Computed values

| formula | symmetry | system | theory | remark | substitution energy [eV] |
|---|---|---|---|---|---|
| Al₂GaInO₆ | R-3 | Cd on the In site (Cd(In)), on 1 of 4 sublattice sites | PBEsol | - | 2.94 |
| FeAl<sub>6</sub> | Cmcm, orthorhombic | Ga replacing Al (site 2 of 3), 1 in 24 | optB88-vdW | doubtful: it includes the strain energy of another functional's geometry | 0.24 |
| Hf<sub>2</sub>CrN<sub>3</sub> | P-3m1, trigonal | Fe replacing Cr, 1 in 8 | MACE-MPA-0 (machine-learned potential) | - | 0.65 |
| La13Zn2 | P-1 | Au substituting for Zn, 1 in 4 | HSE06 | doubtful: it includes the strain energy of another functional's geometry | -0.91 |
| La<sub>2</sub>Ir<sub>3</sub>CuP<sub>4</sub> | C222, orthorhombic | Mn replacing Ir (4-fold site), 1 in 9 | BEEF-vdW | doubtful: it includes the strain energy of another functional's geometry | 0.16 |
| ScNi<sub>4</sub>Ga | F-43m, cubic | Au replacing Ni, 1 in 16 | OFR2 | doubtful: it includes the strain energy of another functional's geometry | 0.48 |
| BaNb7O9 | P4/mmm | Bi substituting for Nb (site 3 of 3), 1 in 14 | r2SCAN+SOC | doubtful: it includes the strain energy of another functional's geometry | 5.31 |
| LaPt<sub>4</sub>Al<sub>3</sub> | R-3m, rhombohedral | Sn replacing Al (8-fold site), 1 in 21 | HSE06 | - | 2.33 |
| CaF2 | Fm-3m | Nb substituting for Ca, 1 in 8 | r2SCAN | doubtful: the run may have ended in a false, metastable or unconverged electronic or spin state | 7.20 |
| Ti<sub>2</sub>VAu | P4<sub>2</sub>/mmc, tetragonal | W replacing Ti, 1 in 16 | LDA | doubtful: it includes the strain energy of another functional's geometry | 0.84 |
| LiLuC2O6 | R-3 | Zn substituting for Li, 1 in 4 | vdW-DF-C09 | doubtful: it includes the strain energy of another functional's geometry | 4.42 |
| YNi<sub>3</sub>AuB | P-31m, trigonal | Se replacing B, 1 in 6 | PET-MAD-S 1.6 (machine-learned potential) | - | 1.34 |
| thortveitite-type In<sub>2</sub>Si<sub>2</sub>O<sub>7</sub> | - | Se replacing In, 1 in 6 | PET-OMat-S (machine-learned potential) | - | 4.86 |
| Ti<sub>2</sub>Sn | P6<sub>3</sub>/mmc, hexagonal | Zn replacing Sn, 1 in 12 | LDA | doubtful: it includes the strain energy of another functional's geometry | 0.67 |
| Rh<sub>3</sub>Ge<sub>2</sub> | P-3m1, trigonal | Si replacing Ge, 1 in 12 | PBEsol | - | -0.81 |
| chalcopyrite ZnSnP<sub>2</sub> | - | Mg replacing Sn, 1 in 10 | OFR2 | doubtful: it includes the strain energy of another functional's geometry | 0.69 |